First-principles data

Crystal  Symmetry  Case  Method  Remark  Computed bandgap [eV]
SrPt3In2  P6/mmm  -  HISS  -  0.00
Zn₂SiGeSe₆  R3, rhombohedral  uniaxially strained by +1.5% along [0001]  DD-r²SCANH  -  1.07
MgTi₂O₄  Cmcm, orthorhombic  -  HISS  doubtful: it relaxed to a cell whose proportions differ from the given one's by over 8%  0.00
ZrTiSb2O  C2/m  -  DFT-LDA  -  0.00
GaAl₃AsSb₃  Amm2, orthorhombic  4 GPa  r²SCAN+D3(BJ)  -  0.34
K₂HSCl  P2₁/m, monoclinic  -  HSE  -  4.66
Al4NP2As  P-4m2  on the lattice of Ga4NP2As  evGW@r²SCAN  -  1.97
CoS  F4̄3m, cubic  -  rev-vdW-DF2  -  0.00